HgF [P6₃mc] by rev-vdW-DF2 → density of states N(E) averaged over approximately E_F ± 0.2 eV 0.301 states/eV per atom, mean Fermi velocity ⟨v_F⟩ 6.777 10⁵ m/s, ΔE relative to I4/mmm 306.5 meV/atom
Ta4NbN5 [P-6m2] by TPSS → density of states N(E) averaged over approximately E_F ± 0.2 eV 0.035 states/eV per atom
η2-AlCu, +3% biaxial strain in the (001) plane, other dimensions held by r²SCAN+D4 → density of states N(E) averaged over approximately E_F ± 0.2 eV 0.201 states/eV per atom
Nb₃Al₅ [Pmmm] by r²SCAN → density of states N(E) averaged over approximately E_F ± 0.2 eV 0.496 states/eV per atom